Simulation summary

Ga8Te3SeS4, sheet by HSE → computed band gap 2.1 eV
LaRhGe3 (Fmm2, no. 42), +1.2% biaxial strain in the (110) plane, indexed on the ordered cell by r²SCAN → density of states within about 0.4 eV of the Fermi level 0.309 states/eV per atom
WSiC2 (R3m, no. 160) by SevenNet-l3i5 (machine-learned potential) → bulk modulus 260 GPa
HgIn (R-3m, no. 166) by GGA-PBEsol (remark: doubtful: the k-mesh, or the interpolation on it, may be too coarse) → density of states within about 0.4 eV of the Fermi level 0.383 states/eV per atom
CaCd3 (Pm-3m, no. 221), (111) surface, 5.3 Å thick film by revPBE → surface energy 0.5 J/m2
NbVN2 (P-6m2, no. 187) by PW91 → density of states within about 0.2 eV of the Fermi level 0.152 states/eV per atom, mean Fermi velocity 2.411 10⁵ m/s
GeSi2N4 (Pm, no. 6), neutral Ge vacancy defect (site 1 of 2), 28-atom host supercell by GGA-PBEsol → largest spin moment on one atom 0.314 μB
C, substitutional P impurity in a sheet, 1 in every 32 substituted by HSE (remark: doubtful) → computed widest gap near the Fermi level 1.083 eV
Ge3C (R3m, no. 160) by GGA-PBEsol → lattice constant a 3.608 Å, lattice constant c 18.28 Å, density 5.558 g/cm³, mean distance to the nearest neighbour 2.125 Å, shortest distance between two atoms 1.999 Å
CoCu2 (C2/m, no. 12), (110) surface, 4.7 Å thick film by GGA-PBEsol → surface energy 2.3 J/m2
Au3Cu5Sn8 (P2/m), Ga substituting for Sn (site 3 of 4), 12.5% Ga by r²SCAN (remark: doubtful: the k-mesh, or the interpolation on it, may be too coarse) → lattice constant a 5.212 Å, lattice constant b 4.145 Å, lattice constant c 14.59 Å
GaAl4 (C2/m) by GGA-PBEsol → lattice constant a 9.501 Å, lattice constant b 2.859 Å, lattice constant c 6.996 Å, density 3.580 g/cm³, mean distance to the nearest neighbour 2.835 Å, β of the conventional cell 119.9 °